Calculated properties

ThRu$_{2}$GeSi (space group I4mm)
functional: r²SCAN
reflectivity for light of wavelength 450 nm: 43 %
reflectivity for light of wavelength 550 nm: 44 %
reflectivity for light of wavelength 633 nm: 45 %
reflectivity for light of wavelength 650 nm: 44 %

CeP7 (space group P21/c)
functional: r²SCAN
calculated E$_{g}$ (direct): 0.51 eV

CsPbCoCl5 (space group C2/c)
functional: r2SCAN+U+rVV10 shifted to the HSE06 gap
photon energy hν at the 1 per micron onset of direct absorption: 4.09 eV
calculated energy difference ΔE (absorption onset minus band gap): 0.10 eV
photon energy hν at the 10 per micron onset of direct absorption: 5.37 eV
absorption coefficient at 589 nm from direct transitions: 0.00 per μm
ideal solar cell efficiency for a 0.5 μm thick absorber with direct absorption only: 0.0 %

SrPd4SnAs2 (space group P4/mmm)
functional: r²SCAN
Drude plasma frequency: 4.54 eV
rms band velocity at the Fermi level: 6.35 ×10⁵ m/s
ρλ: 15.4 ×10⁻¹⁶ Ω m²
ω$_{p}$,min: 3.74 eV
largest principal value of ω$_{p}$: 4.90 eV
resistivity scaling figure of merit ρλ for the best axis: 13.3 ×10⁻¹⁶ Ω m²

Cs2HgPdCl6 (space group I4/mmm)
functional: r2SCAN+rVV10
cesium electric field gradient (V$_{zz}$): -0.59 ×10²¹ V/m²
EFG asymmetry parameter η at the Cs site: 0.00
magnitude of the Cs quadrupole coupling constant: 0.049 MHz
position of the highest-frequency peak in the cesium NQR spectrum: 0.011 MHz

LaY14Mg (space group Amm2)
functional: r²SCAN
d$_{NN}$(Y–Mg): 3.30 Å
distance between nearest yttrium atoms: 3.40 Å
d$_{NN}$(La–Y): 3.51 Å

NaBa$_{2}$NpO$_{6}$ (space group C2/m)
functional: HSE
calculated E$_{g}$ (direct): 3.08 eV
calculated E$_{g}$^SOC: 2.76 eV
calculated lowest direct bandgap including spin-orbit interaction: 2.76 eV

Ca$_{2}$Au$_{3}$AlGe$_{4}$ (space group P-4m2)
functional: r²SCAN
reflectivity for light of wavelength 450 nm: 48 %
reflectivity for light of wavelength 550 nm: 47 %
reflectivity for light of wavelength 633 nm: 50 %
reflectivity for light of wavelength 650 nm: 50 %